Calculated properties

According to PBE0-D3(BJ)/SMD//B3LYP-D4, the reaction of F⁻ with the SiGe oxide cluster model Ge(OH)3-OSiH3 that breaks the Ge–O bond in aqueous solution (2 extra explicit H2O, [etchant] = 1 M, associative pathway) (remark: this method missed its lab check) has an activation free energy at 25 °C (largest rise from the reactants or any earlier minimum) of 47.0 kJ/mol and a common logarithm of the transition-state theory (TST) rate per bond per second in 1 molar etchant at 25 °C of 4.6.
According to ωB97M-V/C-PCM//B3LYP-D4, the aqueous cleavage of the Si-N bond of Si(NHSiH3)F2-NHSiH3 (a cluster model of silicon nitride) by acid hydrolysis with H3O⁺ (3 further explicit waters, etchant at 1 mol/L, a second alternative to the lowest path found, associative path) (remark: this method missed its lab check; ωB97M-V's Si-N barriers are far below those from measured etch rates) has an activation free energy at 25 °C (largest rise from the reactants or any earlier minimum) of 67.7 kJ/mol.
According to DLPNO-CCSD(T)/CBS//B3LYP-D4 plus ωB97M-V/SMD solvation, H3O⁺-mediated hydrolytic cleavage of the Si–Si bond in the silicon model cluster SiH(SiH3)F-SiH3 in aqueous acid (3 extra explicit H2O, [etchant] = 1 M, associative pathway) (remark: this method missed its lab check; probably too high, as the hydronium must stay beside the bond) has an activation free energy at 25 °C (largest rise from the reactants or any earlier minimum) of 174.8 kJ/mol and a common logarithm of the transition-state theory (TST) rate per bond per second in 1 molar etchant at 25 °C of -17.8.
According to PBE0-D3(BJ)/SMD//B3LYP-D4, the Si–O cleavage reaction Si(OSiH3)(CH3)2–OSiH3 + HF + H3PO4 in water (cluster model of low-k OSG) (associative route in 1 M pre-associated etchant with 3 extra explicit solvent waters) (remark: this method missed its lab check) has an activation free energy at 25 °C (largest rise from the reactants or any earlier minimum) of 88.3 kJ/mol and a log10 of the Eyring rate constant per bond (s⁻¹) at 25 °C and 1 M preassociated etchant of -2.7.
At the ωB97M-V/C-PCM//B3LYP-D4 level, the aqueous hydrolysis of the Si-N bond of Si(OSiH3)(NH2)2-NHSiH3 (SiON cluster model) assisted by NH3 (3 extra explicit H2O, [etchant] = 1 M, associative pathway) (remark: this method missed its lab check; probably overstates the barrier, as another protonated group would leave first; ωB97M-V's Si-N barriers are far below those from measured etch rates) shows an activation free energy at 25 °C (largest rise from the reactants or any earlier minimum) of 60.3 kJ/mol and a common logarithm of the transition-state theory (TST) rate per bond per second in 1 molar etchant at 25 °C of 2.2.
According to DLPNO-CCSD(T)/CBS//B3LYP-D4 plus ωB97M-V/SMD solvation, the aqueous cleavage of the Si-N bond of Si(NH2)(OH)2-NH2 (a cluster model of silicon nitride) by water (helped by NH3) (3 further explicit waters, etchant at 1 mol/L, associative path) (remark: this method missed its lab check; ωB97M-V's Si-N barriers are far below those from measured etch rates) has an activation free energy at 25 °C (largest rise from the reactants or any earlier minimum) of 58.3 kJ/mol and a common logarithm of the transition-state theory (TST) rate per bond per second in 1 molar etchant at 25 °C of 2.6.
At the PBE0-D3(BJ)/SMD//B3LYP-D4 level, the aqueous cleavage of the Si-Si bond of SiF3-SiH2CH3 (a cluster model of carbon-doped silicon) by water (in pure water, 3 extra waters treated explicitly, associative pathway other than the most favorable one found) (remark: this method missed its lab check; a structure keeps a stray imaginary mode) shows an activation free energy at 25 °C (largest rise from the reactants or any earlier minimum) of 128.0 kJ/mol.
At the DLPNO-CCSD(T)/CBS//B3LYP-D4 plus ωB97M-V/SMD solvation level, Si–O bond cleavage in SiF3-OSiH3 (a cluster model of SiO2) by F⁻ in aqueous solution (no additional explicit H2O molecules, 1 mol/L etchant, associative route) (remark: this method missed its lab check; rough, as its top isn't a saddle; with so few waters the barrier may be far off) shows an activation free energy at 25 °C (largest rise from the reactants or any earlier minimum) of 142.3 kJ/mol and a common logarithm of the transition-state theory (TST) rate per bond per second in 1 molar etchant at 25 °C of -12.1.